DFT results

Formula & Space group & Case & Method & Remark & Result & lab value \\
\hline
trigonal Zr$_{5}$RbN$_{6}$ & No. 164 & - & DFT-r2SCAN & - & formation energy -1.71 eV per atom & - \\
cubic pyrochlore Ta$_{2}$Pb$_{2}$O$_{7}$ & - & - & DFT-HSE06 & - & V/N 14.0 A^3/atom & - \\
trigonal VMg$_{2}$N$_{2}$ & No. 164 & - & DFT-r2SCAN & - & formation energy -0.87 eV per atom & - \\
monoclinic Hf$_{4}$Sc$_{3}$N$_{8}$ & No. 12 & - & DFT-r2SCAN & - & room-temperature resistivity 21.6 uOhm cm & - \\
trigonal Pd$_{5}$Mg$_{5}$Sb & No. 156 & - & r²SCAN+rVV10 & - & formation energy -0.68 eV per atom & - \\
Sn4Bi3 & I-43d & - & r²SCAN+rVV10 & - & mass density 8.72 g cm⁻³; energy above the lowest-energy combination of other phases 138 meV per atom; cohesive energy 2.93 eV per atom; density of states at the Fermi level 0.51 per eV per atom & - \\
orthorhombic Mo$_{3}$Ta(011) surface & No. 74 & - & DFT-r2SCAN & - & work function Φ 4.27 eV & - \\
marcasite-type FeSe$_{2}$ & No. 58 & - & DD-r²SCANH with spin-orbit coupling & - & calculated VBM–CBM gap 1.25 eV & band gap 0.9 eV \\
MgGeN2 & P-4m2 & temperature: 300 & Boltzmann equation in PET-MAD, on a structure that the potential relaxed and DFT didn't & - & average lattice thermal conductivity at room temperature from the Boltzmann transport equation with a machine-learned potential 102.91 W/(m K); BTE-calculated κ$_{latt}$ in the direction of easiest heat flow at room temperature (ML interatomic potential) 113.36 W/(m K); min. principal κ$_{L}$ (300 K, BTE, MLIP) 82.03 W/(m K); κ$_{ph}$ anisotropy ratio (max/min, 300 K, MLFF + BTE) 1.38; MLIP-BTE average κ$_{lat}$ at room temperature with no isotope scattering 125.08 W/(m K); average phonon linewidth as a percentage of frequency at room temperature from a BTE calculation with a machine learning potential (MLP) 0.30 % & - \\
tetragonal Al$_{4}$CoFe$_{2}$Mn(103) surface & No. 123 & - & DFT-r2SCAN & - & γ$_{surf}$ 1.91 J m-2 & - \\
orthorhombic TaMnPbO$_{5}$ & No. 55 & - & DFT-r2SCAN & - & magnetization M 0.00 μB/atom & - \\
monoclinic Ni$_{3}$Ag$_{4}$O$_{8}$ & No. 12 & - & r²SCAN+U & - & magnetization M 0.00 μB/atom & - \\
orthorhombic TaBiO$_{4}$ & No. 52 & - & HSE06, of the electrons alone, at long wavelengths & - & birefringence Δn 0.048; refractive index n 2.223 & - \\
orthorhombic Ga$_{5}$Si$_{2}$As$_{5}$Te$_{4}$ & No. 21 & - & r²SCAN+rVV10 & - & formation energy -0.28 eV per atom & - \\
CrPd2 & Immm & - & DFT-r2SCAN & - & calculated VBM–CBM gap 0.00 eV & - \\
triclinic Hf$_{6}$Al$_{6}$Ga$_{6}$ScLa$_{6}$Ca$_{6}$SbO$_{48}$(-111) surface & No. 1 & - & DFT-r2SCAN & may be polar & γ$_{surf}$ 1.44 J m-2 & - \\
orthorhombic ZnCu$_{2}$Ni$_{2}$Sc & No. 65 & - & DFT-PBEsol & - & magnetization M 0.00 μB/atom & - \\
tetragonal NiSmBN(111) surface & No. 129 & treated as non-magnetic & DFT-r2SCAN & - & work function Φ 2.93 eV & - \\
ZnSc2Mo3N6 & P3m1 & wavelength: 633, thickness: 10 & r²SCAN+rVV10 & - & b* component in CIE L*a*b* color space -5; CIE 1976 a,b chroma 5; flat-surface solar absorptance 57 %; visible light transmission (VLT) at 10 nm film thickness 41 %; width of the photon-energy interval showing hyperbolic behaviour 0.00 eV; 633 nm reflectivity contrast between light polarizations 3 points & - \\
rhombohedral Ru$_{3}$CoSb$_{9}$Te$_{3}$ & No. 148 & - & DFT-r2SCAN & - & mass density 7.68 g cm⁻³; energy above the lowest-energy combination of other phases 12 meV per atom; cohesive energy 3.59 eV per atom & - \\
trigonal Nb$_{4}$Ba$_{5}$O$_{15}$ & No. 164 & - & DFT-r2SCAN & - & mass density 6.24 g cm⁻³; energy above the lowest-energy combination of other phases -42 meV per atom; cohesive energy 6.48 eV per atom & - \\
orthorhombic AtBr & No. 62 & - & HSE06+D3 & - & formation energy -0.11 eV per atom & - \\
cubic Y$_{4}$SbTe$_{3}$ & No. 221 & start: r²SCAN & G0W0@r²SCAN & - & hot-electron lifetime at 2 eV (G0W0) 3.3 fs; inelastic mean free path (IMFP) of 2 eV electrons from G₀W₀ 1.1 nm; hot-hole lifetime at 2 eV (G0W0) 11.4 fs; hole IMFP at 2 eV (G0W0) 4.6 nm; inelastic mean free path (IMFP) of 5 eV electrons from G₀W₀ 0.7 nm & - \\
Nb2ZnAl5 & P4/mmm & - & DFT-r2SCAN & - & mass density 5.09 g cm⁻³; energy above the lowest-energy combination of other phases 39 meV per atom; cohesive energy 4.44 eV per atom; density of states at the Fermi level 0.32 per eV per atom & - \\